Within DFT (PBEsol), CaMgSe2 (Amm2) (remark: doubtful: the cell and its end members may not have kept one structure) is found to have an energy relative to the composition-weighted average of MgSe and CaSe in their P63mc forms of 29.57 meV/atom.
A (101) film of Sc2ZrGa2 (about 12 Å thick (on the ordered crystal's own axes), with Sn for the outermost Ga) was studied in HISS, where its calculated energy band gap equals 0.0 eV.